Simulation summary

formula  symmetry  case  method  remark  Mo-rich equilibrium activation enthalpy of diffusion via V_P, with its most stable site as the zero of energy [eV]  activation energy for P-vacancy-mediated diffusion at equilibrium under P-rich conditions, referenced to the most stable site [eV]
MoP  P-6m2  Pt impurity, rich limits set by the pure elements or spontaneous vacancies, ignoring other compounds  PBEsol on r²SCAN geometries  the same calculation in r2SCAN missed its lab check  3.26  7.36